Computed values

ordered Ga0.4Al0.6As (space group No. 8), under uniaxial strain of -0.8% in the [100] direction by PBEsol -> frequency of the lowest Γ-point optical mode (negative values denote imaginary frequencies) 68.81 cm-1
Pd2AuCu (space group P4/mmm) by PBEsol -> frequency of the lowest Γ-point optical mode (negative values denote imaginary frequencies) 92.36 cm-1, basal-plane ρ_e-ph at 300 K 2.903 micro-ohm cm, ρ_ph(300 K) along c 3.385 micro-ohm cm, λ 0.138, electronic mean free path ℓ at 300 K 35.38 nm
FePdCu2 (space group P4mm) by HSE06 (remark: doubtful: the run may have ended in a false, metastable or unconverged electronic or spin state) -> frequency of the lowest Γ-point optical mode (negative values denote imaginary frequencies) -27.13 cm-1
AuZn5 (space group No. 189), external pressure of 10 GPa by HSE06 -> frequency of the lowest Γ-point optical mode (negative values denote imaginary frequencies) 104.2 cm-1
Mg2ScZn (space group P4mm) by PET-OMat-S (machine-learned potential) -> frequency of the lowest Γ-point optical mode (negative values denote imaginary frequencies) 136.3 cm-1
AgPdAl2 (space group No. 225) by EAM (force field) -> frequency of the lowest Γ-point optical mode (negative values denote imaginary frequencies) 104.7 cm-1
RuNi2Ge4 (space group R-3m) by MACE-MPA-0 (machine-learned potential) -> frequency of the lowest Γ-point optical mode (negative values denote imaginary frequencies) 89.49 cm-1
TaO (space group No. 129), constrained to the VO lattice by r²SCAN -> frequency of the lowest Γ-point optical mode (negative values denote imaginary frequencies) 168.2 cm-1
Rh5Ni (space group No. 123), uniaxial ε_[001] = +2%, ε_⊥ = 0 by HSE06 -> frequency of the lowest Γ-point optical mode (negative values denote imaginary frequencies) 91.10 cm-1
AgFeSe2 (space group No. 122), constrained to the AgFeS2 lattice by PBEsol -> frequency of the lowest Γ-point optical mode (negative values denote imaginary frequencies) -54.44 cm-1
NiWSe4 (space group P2/c) by PBEsol -> frequency of the lowest Γ-point optical mode (negative values denote imaginary frequencies) 44.80 cm-1
InGa6P7 (space group No. 160), external pressure of 6 GPa by r²SCAN -> frequency of the lowest Γ-point optical mode (negative values denote imaginary frequencies) 40.32 cm-1, average high-frequency dielectric constant 9.173, n_∞ (orientational average) 3.029
K2CaTa2O7 (space group I4/mmm) by MACE-MPA-0 (machine-learned potential) -> frequency of the lowest Γ-point optical mode (negative values denote imaginary frequencies) -96.32 cm-1
Sr2SeS2 (space group No. 12) by r²SCAN -> frequency of the lowest Γ-point optical mode (negative values denote imaginary frequencies) 33.50 cm-1, average high-frequency dielectric constant 5.704, n_∞ (orientational average) 2.388
ZnLaPt2Al2 (space group No. 164), constrained to the MgLaPt2Al2 lattice by r²SCAN -> frequency of the lowest Γ-point optical mode (negative values denote imaginary frequencies) 55.39 cm-1
CsK2ScP2O8 (space group No. 164), under uniaxial strain of -1.2% in the [11-20] direction by r²SCAN -> frequency of the lowest Γ-point optical mode (negative values denote imaginary frequencies) 47.05 cm-1, average high-frequency dielectric constant 2.845, n_∞ (orientational average) 1.687
ScPdP (space group No. 216) by PET-OMat-S (machine-learned potential) -> frequency of the lowest Γ-point optical mode (negative values denote imaginary frequencies) 204.0 cm-1, isotropic average of the lattice thermal conductivity tensor at 300 K 10.12 W m⁻¹ K⁻¹, mean κ_lat of the monoisotopic crystal at T = 300 K 10.63 W m⁻¹ K⁻¹
MgZrIrIn (space group F-43m) by PBEsol -> frequency of the lowest Γ-point optical mode (negative values denote imaginary frequencies) 129.8 cm-1, average high-frequency dielectric constant 20.35, n_∞ (orientational average) 4.511, linear birefringence (e-ray index minus o-ray index) 0.000
Zr3N2O3 (space group No. 63) by PBEsol -> frequency of the lowest Γ-point optical mode (negative values denote imaginary frequencies) 112.0 cm-1, isotropic average of the lattice thermal conductivity tensor at 300 K 14.55 W m⁻¹ K⁻¹, mean κ_lat of the monoisotopic crystal at T = 300 K 14.70 W m⁻¹ K⁻¹
Sn2GePb5 (space group No. 6), biaxial ε_∥ = +4.5%, (001) plane by PET-OMat-S (machine-learned potential) -> frequency of the lowest Γ-point optical mode (negative values denote imaginary frequencies) 12.29 cm-1
Hf4Si3GeS4 (space group I-42m) by rVV10 -> frequency of the lowest Γ-point optical mode (negative values denote imaginary frequencies) 95.39 cm-1
AuCuBr6 (space group No. 148) by PET-MAD-S 1.6 (machine-learned potential) -> frequency of the lowest Γ-point optical mode (negative values denote imaginary frequencies) 38.50 cm-1
MgTe (space group F-43m), -1% uniaxial strain along [001] by r²SCAN -> frequency of the lowest Γ-point optical mode (negative values denote imaginary frequencies) 237.5 cm-1, average high-frequency dielectric constant 4.958, n_∞ (orientational average) 2.227, linear birefringence (e-ray index minus o-ray index) -0.005
TaZr2W2Mo (space group No. 38) by PBEsol -> frequency of the lowest Γ-point optical mode (negative values denote imaginary frequencies) 108.7 cm-1, λ 1.088, electronic mean free path ℓ at 300 K 3.474 nm